Simulation summary

DFT-r2SCAN run on amorphous In-Ga-Zn-O (In:Ga:Zn = 4:2:3), O atom (neighbours Ga at 1.79 Å (which has 4 O), Zn at 1.90 Å (4 O), Zn at 1.90 Å (4 O); 3.62 Å from the defect) at an O vacancy holding one H (charge -1; as H on metal; the missing O was bonded to 1 In, 1 Ga and 1 Zn; nearest metals Ga at 1.8 Å, Zn at 2.5 Å, In at 2.6 Å, Zn at 3.0 Å and In at 3.5 Å) (remark: not checked against measurements; a learned potential made the glass; it may ionize in a larger cell; metals trap two of the electrons, and in HSE06 such forms are almost never as stable as charge +1; without the cell's charged background, about 0.2 eV higher per unit of positive charge; with the core hole its sign may differ) finished: initial-state O 1s binding-energy shift (relative to its element's mean in the defect-free film) = -0.66 eV, initial-state O 1s binding-energy shift (relative to the same atom without the defect) = 0.28 eV
DFT-r2SCAN run on non-crystalline In-Ga oxide of metal composition In:Ga = 1:2, O atom (bonded to 3 Ga; 3.98 Å from the defect) at interstitial H (charge -1; as a hydroxyl; nearest metals Ga at 2.5 Å, Ga at 2.5 Å, Ga at 2.5 Å, Ga at 2.6 Å and In at 2.8 Å) (remark: not checked against measurements; a learned potential made the glass; metals trap two of the electrons, and in HSE06 such forms are almost never as stable as charge +1; includes a lasting rearrangement of the glass; without the cell's charged background, about 0.2 eV higher per unit of positive charge; with the core hole its sign may differ) finished: initial-state O 1s binding-energy shift (relative to its element's mean in the defect-free film) = -0.12 eV, initial-state O 1s binding-energy shift (relative to the same atom without the defect) = 0.15 eV
DFT-r2SCAN run on non-crystalline Ga-Zn oxide of metal composition Ga:Zn = 2:1, O atom (bonded to 1 Ga and 2 Zn; 3.71 Å from the defect) at an O vacancy (charge 0; the missing O was bonded to 2 Ga and 1 Zn; nearest metals Zn at 1.3 Å, Ga at 1.6 Å, Ga at 2.8 Å, Ga at 3.2 Å and Ga at 3.5 Å) (remark: not checked against measurements; a learned potential made the glass; includes a lasting rearrangement of the glass; with the core hole its sign may differ) finished: initial-state O 1s binding-energy shift (relative to its element's mean in the defect-free film) = -1.12 eV, initial-state O 1s binding-energy shift (relative to the same atom without the defect) = 0.25 eV
DFT-r2SCAN run on Ga2O3 with an amorphous structure, O atom (bonded to 3 Ga; 3.43 Å from the defect) (the higher in shift of 2 such) at interstitial H (charge -1; as H on metal; nearest metals Ga at 1.7 Å, Ga at 1.8 Å, Ga at 2.6 Å, Ga at 2.9 Å and Ga at 3.2 Å) (remark: not checked against measurements; a learned potential made the glass; usually not the lowest form at this charge; without the cell's charged background, about 0.2 eV higher per unit of positive charge; with the core hole its sign may differ) finished: initial-state O 1s binding-energy shift (relative to its element's mean in the defect-free film) = 0.27 eV, initial-state O 1s binding-energy shift (relative to the same atom without the defect) = -0.02 eV
DFT-r2SCAN run on amorphous In-Ga-Zn oxide (In:Ga:Zn = 2:3:1), O atom (bonded to 1 Ga and 3 Zn; 3.01 Å from the defect) at interstitial H (charge -1; as H on metal; nearest metals In at 1.7 Å, Zn at 2.7 Å, Zn at 2.9 Å, Ga at 3.3 Å and Ga at 3.8 Å) (remark: not checked against measurements; a learned potential made the glass; usually not the lowest form at this charge; includes a lasting rearrangement of the glass; without the cell's charged background, about 0.2 eV higher per unit of positive charge; with the core hole its sign may differ) finished: initial-state O 1s binding-energy shift (relative to its element's mean in the defect-free film) = 0.52 eV, initial-state O 1s binding-energy shift (relative to the same atom without the defect) = -0.08 eV
DFT-r2SCAN run on non-crystalline In-Zn oxide of metal composition In:Zn = 1:2, O atom (bonded to 2 In and 2 Zn; 3.96 Å from the defect) at an O vacancy holding one H (charge +1; as H on metal; the missing O was bonded to 5 Zn; nearest metals Zn at 1.9 Å, Zn at 2.0 Å, Zn at 2.1 Å, Zn at 2.4 Å and Zn at 2.5 Å) (remark: not checked against measurements; a learned potential made the glass; without the cell's charged background, about 0.2 eV higher per unit of positive charge; with the core hole its sign may differ) finished: initial-state O 1s binding-energy shift (relative to its element's mean in the defect-free film) = -0.09 eV, initial-state O 1s binding-energy shift (relative to the same atom without the defect) = -0.06 eV
DFT-r2SCAN run on amorphous In-Ga-Zn-O (In:Ga:Zn = 10:1:1), O atom (of a hydroxyl; neighbours In at 2.17 Å (which has 6 O), In at 2.27 Å (5 O), Zn at 2.34 Å (5 O); H at 0.986 Å; 0.99 Å from the defect) at interstitial H (charge -1; as a hydroxyl; nearest metals Ga at 2.4 Å, In at 2.6 Å, In at 2.7 Å, In at 2.7 Å and In at 3.2 Å) (remark: not checked against measurements; a learned potential made the glass; metals trap two of the electrons, and in HSE06 such forms are almost never as stable as charge +1; includes a lasting rearrangement of the glass; without the cell's charged background, about 0.2 eV higher per unit of positive charge; with the core hole its sign may differ) finished: initial-state O 1s binding-energy shift (relative to its element's mean in the defect-free film) = 0.45 eV, initial-state O 1s binding-energy shift (relative to the same atom without the defect) = 0.70 eV
DFT-r2SCAN run on amorphous In-Ga-Zn oxide (In:Ga:Zn = 3:2:1), O atom (bonded to 2 Ga and 1 Zn; 2.37 Å from the defect) at an O vacancy holding two H (charge +2; as one H on metal and a hydroxyl; the missing O was bonded to 2 In and 1 Ga; nearest metals In at 2.0 Å, In at 2.1 Å, Ga at 2.8 Å, Ga at 3.0 Å and Ga at 3.4 Å) (remark: not checked against measurements; a learned potential made the glass; without the cell's charged background, about 0.2 eV higher per unit of positive charge; with the core hole its sign may differ) finished: initial-state O 1s binding-energy shift (relative to its element's mean in the defect-free film) = 0.33 eV, initial-state O 1s binding-energy shift (relative to the same atom without the defect) = 0.03 eV
DFT-r2SCAN run on In2O3 with an amorphous structure, O atom (bonded to 3 In; 3.05 Å from the defect) at an O vacancy holding one H (charge +1; as H on metal; the missing O was bonded to 4 In; nearest metals In at 2.0 Å, In at 2.3 Å, In at 2.4 Å, In at 2.8 Å and In at 4.0 Å) (remark: not checked against measurements; a learned potential made the glass; without the cell's charged background, about 0.2 eV higher per unit of positive charge; with the core hole its sign may differ) finished: initial-state O 1s binding-energy shift (relative to its element's mean in the defect-free film) = -0.56 eV, initial-state O 1s binding-energy shift (relative to the same atom without the defect) = 0.07 eV
DFT-r2SCAN run on non-crystalline Ga-Zn oxide of metal composition Ga:Zn = 1:2, O atom (bonded to 1 Ga and 3 Zn; 3.78 Å from the defect) at an O vacancy holding two H (charge +2; as one H on metal and a hydroxyl; the missing O was bonded to 1 Ga and 3 Zn; nearest metals Ga at 1.7 Å, Zn at 2.1 Å, Zn at 2.3 Å, Zn at 2.9 Å and Ga at 3.4 Å) (remark: not checked against measurements; a learned potential made the glass; without the cell's charged background, about 0.2 eV higher per unit of positive charge; with the core hole its sign may differ) finished: initial-state O 1s binding-energy shift (relative to its element's mean in the defect-free film) = 0.62 eV, initial-state O 1s binding-energy shift (relative to the same atom without the defect) = 0.37 eV
DFT-r2SCAN run on amorphous In-Ga-Zn-O (In:Ga:Zn = 1:1:2), O atom (bonded to 2 Ga and 2 Zn; 3.46 Å from the defect) at interstitial H (charge +1; as a hydroxyl; nearest metals Ga at 2.5 Å, Zn at 2.6 Å, Ga at 2.7 Å, In at 2.7 Å and In at 2.8 Å) (remark: not checked against measurements; a learned potential made the glass; includes a lasting rearrangement of the glass; without the cell's charged background, about 0.2 eV higher per unit of positive charge; with the core hole its sign may differ) finished: initial-state O 1s binding-energy shift (relative to its element's mean in the defect-free film) = 1.04 eV, initial-state O 1s binding-energy shift (relative to the same atom without the defect) = 0.74 eV
DFT-r2SCAN run on non-crystalline In-Ga oxide of metal composition In:Ga = 1:1, O atom (bonded to 2 In and 1 Ga; 2.25 Å from the defect) at an O vacancy (charge +2; the missing O was bonded to 1 In and 2 Ga; nearest metals Ga at 2.1 Å, In at 2.3 Å, Ga at 2.4 Å, Ga at 3.0 Å and In at 3.5 Å) (remark: not checked against measurements; a learned potential made the glass; without the cell's charged background, about 0.2 eV higher per unit of positive charge; with the core hole its sign may differ) finished: initial-state O 1s binding-energy shift (relative to its element's mean in the defect-free film) = 0.13 eV, initial-state O 1s binding-energy shift (relative to the same atom without the defect) = 0.49 eV
DFT-r2SCAN run on non-crystalline In-Zn oxide of metal composition In:Zn = 1:1, O atom (bonded to 2 In and 2 Zn; 2.57 Å from the defect) at interstitial H (charge -1; as H on metal; nearest metals In at 1.9 Å, In at 2.0 Å, In at 2.6 Å, In at 3.2 Å and In at 3.5 Å) (remark: not checked against measurements; a learned potential made the glass; usually not the lowest form at this charge; without the cell's charged background, about 0.2 eV higher per unit of positive charge; with the core hole its sign may differ) finished: initial-state O 1s binding-energy shift (relative to its element's mean in the defect-free film) = -0.43 eV, initial-state O 1s binding-energy shift (relative to the same atom without the defect) = -0.28 eV
DFT-r2SCAN run on non-crystalline In-Zn oxide of metal composition In:Zn = 1:5, O atom (bonded to 1 In and 3 Zn; 3.83 Å from the defect) at an O vacancy holding two H (charge +2; as one H on metal and a hydroxyl; the missing O was bonded to 4 Zn; nearest metals Zn at 1.9 Å, Zn at 2.0 Å, Zn at 2.2 Å, Zn at 2.4 Å and Zn at 2.7 Å) (remark: not checked against measurements; a learned potential made the glass; without the cell's charged background, about 0.2 eV higher per unit of positive charge; with the core hole its sign may differ) finished: initial-state O 1s binding-energy shift (relative to its element's mean in the defect-free film) = -0.72 eV, initial-state O 1s binding-energy shift (relative to the same atom without the defect) = -0.08 eV
DFT-r2SCAN run on amorphous In-Ga-Zn-O (In:Ga:Zn = 1:3:2), O atom (bonded to 2 Ga and 1 Zn; 3.95 Å from the defect) at interstitial H (charge +1; as a hydroxyl; nearest metals Zn at 2.3 Å, In at 2.6 Å, Ga at 2.8 Å, Zn at 2.9 Å and Ga at 2.9 Å) (remark: not checked against measurements; a learned potential made the glass; includes a lasting rearrangement of the glass; without the cell's charged background, about 0.2 eV higher per unit of positive charge; with the core hole its sign may differ) finished: initial-state O 1s binding-energy shift (relative to its element's mean in the defect-free film) = -0.51 eV, initial-state O 1s binding-energy shift (relative to the same atom without the defect) = -0.16 eV
DFT-r2SCAN run on non-crystalline In-Zn oxide of metal composition In:Zn = 5:1, O atom (bonded to 3 In and 1 Zn; 2.87 Å from the defect) at interstitial H (charge -1; as H on metal; nearest metals In at 1.9 Å, In at 2.0 Å, In at 2.8 Å, Zn at 3.0 Å and In at 3.2 Å) (remark: not checked against measurements; a learned potential made the glass; usually not the lowest form at this charge; includes a lasting rearrangement of the glass; without the cell's charged background, about 0.2 eV higher per unit of positive charge; with the core hole its sign may differ) finished: initial-state O 1s binding-energy shift (relative to its element's mean in the defect-free film) = 0.16 eV, initial-state O 1s binding-energy shift (relative to the same atom without the defect) = -0.13 eV
DFT-r2SCAN run on amorphous In-Ga-Zn-O (In:Ga:Zn = 1:1:4), O atom (bonded to 2 Ga and 1 Zn; 2.81 Å from the defect) at an O vacancy holding one H (charge +1; as H on metal; the missing O was bonded to 1 Ga and 2 Zn; nearest metals Ga at 1.8 Å, Zn at 2.1 Å, Zn at 2.8 Å, Zn at 3.2 Å and Zn at 3.3 Å) (remark: not checked against measurements; a learned potential made the glass; without the cell's charged background, about 0.2 eV higher per unit of positive charge; with the core hole its sign may differ) finished: initial-state O 1s binding-energy shift (relative to its element's mean in the defect-free film) = 0.40 eV, initial-state O 1s binding-energy shift (relative to the same atom without the defect) = 0.06 eV
DFT-r2SCAN run on non-crystalline In-Zn oxide of metal composition In:Zn = 1:3, O atom (bonded to 2 In and 2 Zn; 3.28 Å from the defect) at an O vacancy with one H 2.2 Å away (charge -1; as H on metal; the missing O was bonded to 1 In and 3 Zn; the metals nearest to the vacant site are Zn at 1.6 Å, In at 1.9 Å, Zn at 2.1 Å, Zn at 2.2 Å and Zn at 3.2 Å) (remark: not checked against measurements; a learned potential made the glass; the structure isn't a minimum in HSE06; it may ionize in a larger cell; metals trap two of the electrons, and in HSE06 such forms are almost never as stable as charge +1; without the cell's charged background, about 0.2 eV higher per unit of positive charge; with the core hole its sign may differ) finished: initial-state O 1s binding-energy shift (relative to its element's mean in the defect-free film) = -0.21 eV, initial-state O 1s binding-energy shift (relative to the same atom without the defect) = -0.20 eV
DFT-r2SCAN run on amorphous In-Ga-Zn oxide (In:Ga:Zn = 2:1:3), O atom (neighbours In at 2.08 Å (which has 5 O), In at 2.09 Å (4 O), In at 2.18 Å (6 O); 2.61 Å from the defect) at an O vacancy (charge 0; the missing O was bonded to 3 In and 1 Zn; nearest metals In at 1.7 Å, Zn at 1.9 Å, In at 2.5 Å, In at 2.6 Å and In at 3.2 Å) (remark: not checked against measurements; a learned potential made the glass; includes a lasting rearrangement of the glass; with the core hole its sign may differ) finished: initial-state O 1s binding-energy shift (relative to its element's mean in the defect-free film) = -0.82 eV, initial-state O 1s binding-energy shift (relative to the same atom without the defect) = -0.60 eV
DFT-r2SCAN run on amorphous In-Ga-Zn-O (In:Ga:Zn = 1:4:1), O atom (bonded to 1 In, 2 Ga and 1 Zn; 3.16 Å from the defect) at an O vacancy holding one H (charge +1; as H on metal; the missing O was bonded to 1 In and 2 Ga; nearest metals Ga at 1.8 Å, Ga at 1.9 Å, In at 2.4 Å, Ga at 3.2 Å and Ga at 3.5 Å) (remark: not checked against measurements; a learned potential made the glass; without the cell's charged background, about 0.2 eV higher per unit of positive charge; with the core hole its sign may differ) finished: initial-state O 1s binding-energy shift (relative to its element's mean in the defect-free film) = 0.49 eV, initial-state O 1s binding-energy shift (relative to the same atom without the defect) = 0.15 eV
DFT-r2SCAN run on a-InGaZnO4 (low density, 4.75 g/cc), O atom (bonded to 1 In and 2 Ga; 2.58 Å from the defect) at an O vacancy holding two H (charge 0; as two H on metals; the missing O was bonded to 2 In, 1 Ga and 1 Zn; nearest metals In at 2.0 Å, Ga at 2.3 Å, Zn at 2.6 Å, In at 2.6 Å and Zn at 3.5 Å) (remark: not checked against measurements; a learned potential made the glass; includes a lasting rearrangement of the glass; with the core hole its sign may differ) finished: initial-state O 1s binding-energy shift (relative to its element's mean in the defect-free film) = 0.29 eV, initial-state O 1s binding-energy shift (relative to the same atom without the defect) = 0.29 eV
DFT-r2SCAN run on amorphous Ga-Zn oxide (Ga:Zn = 5:1), O atom (bonded to 3 Ga; 3.12 Å from the defect) at an O vacancy holding one H (charge -1; as H on metal; the missing O was bonded to 3 Ga; nearest metals Ga at 1.8 Å, Ga at 1.8 Å, Ga at 2.5 Å, Ga at 3.4 Å and Ga at 3.7 Å) (remark: not checked against measurements; a learned potential made the glass; metals trap two of the electrons; without the cell's charged background, about 0.2 eV higher per unit of positive charge; with the core hole its sign may differ) finished: initial-state O 1s binding-energy shift (relative to its element's mean in the defect-free film) = 0.38 eV, initial-state O 1s binding-energy shift (relative to the same atom without the defect) = -0.58 eV
DFT-r2SCAN run on non-crystalline In-Ga oxide of metal composition In:Ga = 1:5, O atom (bonded to 2 In and 1 Ga; 2.57 Å from the defect) at interstitial H (charge -1; as H on metal; nearest metals Ga at 1.6 Å, In at 2.3 Å, Ga at 3.0 Å, In at 3.1 Å and Ga at 3.2 Å) (remark: not checked against measurements; a learned potential made the glass; usually not the lowest form at this charge; without the cell's charged background, about 0.2 eV higher per unit of positive charge; with the core hole its sign may differ) finished: initial-state O 1s binding-energy shift (relative to its element's mean in the defect-free film) = -0.08 eV, initial-state O 1s binding-energy shift (relative to the same atom without the defect) = -0.08 eV
DFT-r2SCAN run on amorphous In-Ga-Zn oxide (In:Ga:Zn = 5:1:6), O atom (bonded to 3 In and 1 Zn; 2.38 Å from the defect) at interstitial H (charge -1; as a hydroxyl; nearest metals Zn at 2.3 Å, In at 2.5 Å, Ga at 2.8 Å, In at 3.0 Å and Zn at 3.2 Å) (remark: not checked against measurements; a learned potential made the glass; it may ionize in a larger cell; metals trap two of the electrons, and in HSE06 such forms are almost never as stable as charge +1; includes a lasting rearrangement of the glass; without the cell's charged background, about 0.2 eV higher per unit of positive charge; with the core hole its sign may differ) finished: initial-state O 1s binding-energy shift (relative to its element's mean in the defect-free film) = 0.00 eV, initial-state O 1s binding-energy shift (relative to the same atom without the defect) = -0.12 eV